Simulation summary

r2SCAN+rVV10//rev-vdW-DF2 run on Al(CH3)3I_ads + MoO2I_ads → Al(CH3)2I_ads + MoO2(CH3)I_ads over Mo(111) (remark: the same calculation in rev-vdW-DF2 missed its lab check; a pose with a barely broken bond is lower; the path may rise further; only an estimate, as no saddle converged) finished: ΔE‡ from the separately adsorbed reactants = 1.22 eV